Simulation summary

TASK run on interstitial H near the interface of amorphous Al2O3 on ZnO(11-20), in ZnO, 5.5 Å from interface 1, +1 charge state attached to 1 O, -1 charge state attached to 3 Zn (remark: one site in one model; one charge is only metastable; the same calculation in HSE06 missed its lab check) finished: Et − Ev (+1/0), ZnO = 3.23 eV